DFT results

1. monoclinic Au12Zn5Al2 [C2/m]: r2SCAN unscreened plasma frequency 5.49 eV, Fermi velocity vF (rms) 9.00 ×10⁵ m/s, electrical resistivity times electron MFP 15.5 ×10⁻¹⁶ Ω m², plasma frequency along the direction where it is lowest 5.33 eV, largest principal plasma frequency 5.63 eV, best-axis ρλ 15.0 ×10⁻¹⁶ Ω m²
2. PtAl8 [I4/mmm]: r2SCAN DOS at the Fermi level 0.40 per eV per atom
3. CaMg7 [Fm-3m]: r2SCAN real part of the dielectric function at 633 nm -21, imaginary part of the relative permittivity at 633 nm 4.4
4. orthorhombic TiMo11 [Cmmm]: r2SCAN modulus of rigidity 117 GPa, Young's modulus 304 GPa, lateral contraction ratio ν 0.30, ρ_calc 9.77 g/cm3, bulk modulus of elasticity 258 GPa, universal elastic anisotropy index 0.30
5. Mn2TiSb [Fm-3m]: r2SCAN enthalpy of formation -0.23 eV atom⁻¹
6. tetragonal ordered Rb0.5K0.5MoN2 [I-4]: r2SCAN volume 18.6 Å³/atom
7. zinc-blende mercuric selenide: r2SCAN+rVV10 real part of the dielectric function at 633 nm 10, imaginary part of the relative permittivity at 633 nm 5.9
8. Cs2NaWCl6 [Fm-3m]: r2SCAN+U+rVV10 electron effective mass m* 0.87 m_e
9. tetragonal Ti2MnFePt2Ga2 [P-4m2]: r2SCAN mean Ti Bader volume 9.6 Å^3, mean Mn Bader volume 12.9 Å^3, mean Fe Bader volume 13.1 Å^3, mean Pt Bader volume 21.9 Å^3, mean Ga Bader volume 13.3 Å^3
10. rhombohedral K3U3GeS8 [R-3m]: r2SCAN+rVV10 Fermi-level density of states g(EF) in the presence of SOC 0.28 per eV per atom
11. orthorhombic GdPtGe2 [Immm]: r2SCAN modulus of rigidity 60.6 GPa, Young's modulus 156 GPa, lateral contraction ratio ν 0.28, ρ_calc 10.6 g/cm3, bulk modulus of elasticity 121 GPa, universal elastic anisotropy index 0.35
12. tetragonal Li2Ag2TiS4 [I-42m]: r2SCAN shifted to the HSE06 gap calculated optical absorption onset relative to Eg 0.44 eV, E_onset (direct absorption, α = 10/μm) 3.35 eV, linear absorption coefficient (direct transitions, 589 nm) 0.00 per μm, η_max of an ideal 0.5 μm thick solar cell (direct transitions only) 5.2 %
13. orthorhombic CsZnNpTe3 [Cmcm]: r2SCAN+rVV10 Np 5f-band center vs. VBM (occupied states) -0.88 eV, electron occupation of the 5s subshell per tellurium atom 1.8, Te 5s-band center vs. VBM (occupied states) -11.25 eV, electron occupation of the 5p subshell per tellurium atom 4.8, Te 5p-band center vs. VBM (occupied states) -2.60 eV
14. triclinic Mn(PF6)2 [P-1]: r2SCAN+U+rVV10 energy above hull (E_hull) 0.0 meV per atom, ρ_calc 3.35 g/cm3
15. monoclinic Sr2Cu2NpSe5 [C2/m]: r2SCAN+rVV10 electron effective mass at 6° from the c axis 2.4 m_e, electron effective mass along b 4.3 m_e, electron effective mass m* along a direction tilted 6° from the reciprocal axis a* 4.9 m_e
16. tetragonal Ca2MnPd4As3 [P-4m2]: r2SCAN max. atomic-sphere spin moment ms 4.16 Bohr magnetons
17. monoclinic K3Sm2ErSe6 [C2/m]: r2SCAN+rVV10 enthalpy of formation -2.05 eV atom⁻¹
18. triclinic Sr2MnN3 [P-1]: r2SCAN electron occupation of the 3d subshell per manganese atom 5.1, Mn 3d-band center vs. VBM (occupied states) -4.00 eV, electron occupation of the 2p subshell per nitrogen atom 4.4, N 2p-band center vs. VBM (occupied states) -3.36 eV
19. hexagonal K3ReF8 [P63mc]: r2SCAN absolute value of the nuclear quadrupole coupling constant of rhenium 877 MHz, highest pure quadrupole resonance frequency of rhenium 263 MHz
20. Sc3AsSe2 [Immm]: r2SCAN elastic stiffness constant C44 40.1 GPa, elastic stiffness constant C55 80.4 GPa, elastic stiffness constant C66 39.4 GPa
21. Sc8Hf [I4/mmm]: r2SCAN product of resistivity and electron mean free path along the least favourable axis 37.5 ×10⁻¹⁶ Ω m²
22. tetragonal BiIn2Te4 [I4/m]: HSE06 calculated Eg (direct) 1.28 eV
23. tetragonal ordered Ba0.8Ca0.2ZrO3 [I-42m]: HSE06 calculated Eg (with SOC) 4.83 eV
24. orthorhombic Cr5Rh6Al [Immm]: r2SCAN volume 13.6 Å³/atom